First-principles data

trigonal elemental selenium [P3221, trigonal] (at p = 4 GPa) was studied in PBE+D3(BJ), where its lattice constant a equals 3.832 Å, its lattice constant c equals 5.158 Å, its density equals 5.999 g/cm³, its mean distance to the nearest neighbour equals 2.466 Å, its shortest distance from Se to its first shell of neighbours equals 2.466 Å and its longest distance from Se to its first shell of neighbours equals 2.466 Å. Measurements on Se (gray (metallic), hexagonal, P3121) at ambient pressure find a density of 4.81 g/cm³ (293 K). Measurements on Se (γ, A8, P3121) at ambient pressure find a = 4.366, c = 4.954 Å (298 K).